formula  symmetry  system  theory  mean isomer shift against CaSnO3 or SnO2 [mm/s]
Cu₂Sn₇Sr₃  Cmmm  Mössbauer signal from 119Sn nuclei  r2SCAN  2.28
YScAu2Sn2  Pm  119Sn Mössbauer spectrum  r2SCAN  1.70